formula, system, functional, remark, C-N distance in the transition state (breaking bond) [Å], magnitude of the transition state's imaginary frequency (rigid slab) [cm-1], net Bader charge on the adsorbate in the transition state [e], zero-point correction to the forward barrier [eV]
reaction Me-amd* → CH3CNCH3* + CH3N* on Al/Cu-terminated θ-CuAl2(101), "Me-amd: N,N'-dimethylacetamidinate", rev-vdW-DF2, -, 2.16, 232, -2.23, -0.13
N loss from CH3C(CH2)(CH3)N* to give CH3C(CH2)CH3* and N* on the Si-terminated (110) facet of Mo3Si already carrying 14.8 Si adatoms per nm², in-plane cell area 1.35 nm², rev-vdW-DF2, "the layer has a lower arrangement that the search missed; the surface itself rearranges; the layer rearranges into a lower form than its reference; the barrier may be too low, as DFT didn't follow the whole path", 2.53, 71, -2.36, -0.10